First-principles data

Compound; Space group; Functional; Result
BaSrCeCrO₆; #1; r2SCAN+U; "hole mass 6° off [01−1] 9.4 mₑ; hole effective mass at 27° from the normal to the ab plane 11 mₑ; hole eff. mass (22° from a) 14 mₑ"
CrAsO₄; #63; r2SCAN+U; "hole mass along the b-axis 3.5 mₑ; hole effective mass along the a axis 7.0 mₑ"